## hexagonal Sc<sub>2</sub>HfCO<sub>2</sub> [P6<sub>3</sub>/mmc, No. 194]
DFT (LDA) results
magnetic moment per atom: 0.00 Bohr magnetons per atom

## monoclinic calcium aluminum silicon nitride (CaAlSiN<sub>3</sub>) [Cc, No. 9]
DFT-r2SCAN results
V/N: 11.7 Å^3/atom

## Al3SbTe3 [Pna21]
r2SCAN+rVV10 results
calculated E<sub>gap</sub>: 1.64 eV

## hexagonal InGa<sub>3</sub>O<sub>3</sub>N<sub>2</sub> [P6<sub>3</sub>/mmc, No. 194]
DFT-HSE06 results
calculated E<sub>gap</sub>: 2.63 eV

## triclinic ordered SrSn<sub>0.5</sub>Ge<sub>1.5</sub>P<sub>3</sub>O<sub>12</sub> [P-1, No. 2]
r2SCANh results
V/N: 12.6 Å^3/atom

## orthorhombic MnPd<sub>2</sub> [Pnma, No. 62], (010) surface plane
DFT-r2SCAN results
surface energy γ: 1.69 J m-2

## Y7AmB16 [P6/mmm]
DFT-r2SCAN results
B<sub>0</sub>: 163 GPa

## monoclinic AcTaO<sub>4</sub> [P2/c, No. 13], (11-1) surface plane
r2SCAN+rVV10 results
surface energy γ: 0.89 J m-2